Compound & Space group & Case & Method & Remark & Result \\
\hline
TaNi₆Sn & P4/mmm, tetragonal & - & r²SCAN & - & enthalpy of formation -0.24 eV atom⁻¹ \\
NdRhSn₃ & I4mm, tetragonal & - & r²SCAN & - & atomic volume 24.8 Å³ per atom \\
lithium-doped ZnTe with a dopant concentration of 10^19 cm⁻³, grown at 1000 °C and anion share 1 & - & - & our DFT code (r²SCAN) & - & log₁₀ of the valence-band hole concentration in cm⁻³ 19.54; acceptor ionization energy EA 0.0447 eV; log₁₀ solid solubility (cm⁻³) 20.75; thermodynamic supersaturation -0.669 eV \\
Lu₂PdAg & Fm-3m, cubic & - & PBEsol & - & enthalpy of formation -0.61 eV atom⁻¹ \\
alpha-PtO₂ & P-3m1, trigonal & - & r²SCAN+D4 & - & atomic volume 11.6 Å³ per atom \\
Ba2HfSe4 & I4/mmm & - & r²SCAN+rVV10 & - & atomic volume 30.8 Å³ per atom \\
VNi₂Pd₄Pt₃ & Pm, monoclinic & - & r²SCAN & - & calculated Eg 0.00 eV \\
Tl in Cu at 500 °C and +0.4 GPa & - & - & PBEsol & positive pressure is hydrostatic tension & migration barrier for solute–vacancy exchange 0.293 eV; solute relaxation volume 11.5 Å^3; attempt frequency 2.31 THz \\
ZrNF & R-3m, rhombohedral & - & HSE06 & - & calculated minimum direct energy gap 3.19 eV \\
BaPt₂As₂ & P4/nmm, tetragonal & - & r²SCAN & - & enthalpy of formation -0.85 eV atom⁻¹ \\
LiLaBi & P6₃/mmc, hexagonal & (10-10) slab & learned potential, on a structure that it relaxed and DFT didn't & - & nitrogen adatom adsorption energy Ead predicted by an ML potential on its own relaxed structure -2.72 eV \\
Zr5Sn2Si & Cmcm & - & r²SCAN & - & mass density 6.93 g/cm3; E_hull (compound itself excluded from the hull) 19 meV per atom; cohesive energy of the solid 5.66 eV atom⁻¹; electronic density of states at the Fermi level N(EF) 0.50 per eV per atom \\
KP₄N₇ & Pmn2₁, orthorhombic & (111) slab & r²SCAN & may be polar & surface formation energy 1.50 J/m^2 \\
LiGdO₂ & Pnma, orthorhombic & H interstitial defect (Hᵢ) & r²SCAN & - & ΔV_rel(H_i) 3.7 Å^3; change in total magnetization of the cell upon insertion of one H atom 1 Bohr magnetons \\
okayamalite (Ca₂SiB₂O₇) & - & - & r²SCAN+U, scaled to measurement & - & r²SCAN+U emission energy Eem of Mn²⁺ 2.06 eV \\
Cs₂(HF₂)I & P4/mbm, tetragonal & - & r²SCAN+rVV10 & - & atomic volume 27.1 Å³ per atom \\
LaBO₃ & Pnma, orthorhombic & - & HSE06 & - & calculated Eg 6.68 eV \\
InSn₂Te₄ & R-3m, rhombohedral & - & r²SCAN+rVV10 & - & calculated Eg 0.00 eV \\
Bi2ThO5 & R-3m & - & r²SCAN & - & calculated Eg 1.75 eV \\
4H-SiC with aluminum and germanium doping concentrations of 10^20.3 and 10^19.8 cm^-3, respectively, grown at 1400 °C and anion share 1 & - & - & VASP (PBEsol with hybrid band edges) & - & log₁₀ of the valence-band hole concentration in cm⁻³ 16.99; log₁₀ of the concentration of compensating charges in cm⁻³ 19.18; thermodynamic supersaturation 0.660 eV \\
NiRh₂Sb₃Te₃ & P2₁/c, monoclinic & (100) slab & RPBE & - & RPBE adsorption energy of C 4.41 eV; E_ads of CH₃ (RPBE) 0.73 eV; RPBE adsorption energy of C relative to that of CH₃ 3.68 eV \\
MgPdF₆ & R-3, rhombohedral & - & r²SCAN & - & self-trapping energy for holes 0.57 eV; hole polaron level depth (ε_pol − E_VBM) 1.39 eV \\
Co2VAl & Fm-3m & - & r²SCAN & - & calculated Eg 0.00 eV \\
Cu₂B₃N₃I₂ & P321, trigonal & (0001) slab, another cut & r²SCAN+rVV10 & - & surface formation energy 0.34 J/m^2 \\